We ran HSE06 on r²SCAN geometries on a Zn atom (bonded to 4 O; 2.85 Å from the defect) at an O vacancy (charge 0; the missing O was bonded to 2 In and 1 Zn; nearest metals Zn at 1.7 Å, In at 1.9 Å, In at 2.4 Å, Zn at 2.9 Å and Zn at 3.1 Å) in InGaZnO<sub>4</sub> (amorphous, quench rate = 270 K/ps) (remark: such values missed their lab check; a learned potential made the glass) and found that its ⁶⁷Zn NMR quadrupolar coupling parameter C_Q is 28.1 MHz.